{"formula": "reactant complex of the gas-phase reaction Ru(tmm)(CO)2 + Si(NH2)(OSiH3)3 → RuH(NHSi(OSiH3)3)(tmm)(CO)2", "case": "singlet; second reactant: a molecular model of an amino group on oxide; surface modeled: silicon oxynitride; tmm: trimethylenemethane", "xc": "ωB97X-D3(BJ)", "entropy at 298 K and 1 bar relative to the separated reactants [J/(mol K)]": -220.0, "total Hirshfeld charge on the first reactant's atoms [e]": -0.12}
{"formula": "the reactant complex of the gas-phase ligand exchange WCl5 + SiH2I2 → WCl4I + SiH2ClI", "case": "doublet", "xc": "ωB97X-D3(BJ)", "entropy at 298 K and 1 bar relative to the separated reactants [J/(mol K)]": -165.2, "total Hirshfeld charge on the first reactant's atoms [e]": -0.21, "net spin population on the first reactant's atoms": 0.99}